Computed values

formula, symmetry, case, functional, result
PtCu3Al6, P3m1, -, revTPSS, "near-Fermi-level density of states (DOS, window half-width ≈ 0.2 eV) 0.284 states/eV per atom"
BaPdRuGe2, I-4m2, on the lattice of CaPdRuGe2, OFR2, "near-Fermi-level density of states (DOS, window half-width ≈ 0.2 eV) 0.453 states/eV per atom"
Sc2Al, P63/mmc, "+1% (10-10) biaxial strain, out-of-plane dimension fixed", optB88-vdW, "near-Fermi-level density of states (DOS, window half-width ≈ 0.2 eV) 1.383 states/eV per atom"
RhCo4Ni, P3m1, -, DFT-PBEsol, "near-Fermi-level density of states (DOS, window half-width ≈ 0.2 eV) 1.076 states/eV per atom; spin polarization near the Fermi level -41.34 %; maximum spin magnetic moment on a single atom 1.778 Bohr magnetons; orbital moment of the most magnetic element 0.078 Bohr magnetons"